{"formula": "reactant complex of the gas-phase reaction HfCpCl3 + HOSiH2OSiH2OH → Hf(OSiH2OSiH2OH)CpCl2 + HCl", "case": "singlet; path: proton relay through the neighboring OH; second reactant: a molecular model of a pair of neighbouring silanols; surface modeled: silica", "xc": "ωB97X-D3(BJ)", "H-Cl MBO (bond formed on reaction)": 0.03, "H-O bond distance (bond that forms during the reaction) [angstrom]": 3.00, "H-O MBO (bond formed on reaction)": 0.00}
{"formula": "gas-phase reaction SiCl(CH3)3 + HOSiH2OSiH2OH → Si(CH3)3(OSiH2OSiH2OH) + HCl", "case": "second reactant: a molecular model of a pair of neighbouring silanols; surface modeled: silica", "xc": "ωB97X-D3(BJ)", "second-product Mayer bond order for the newly created H–Cl bond": 0.99}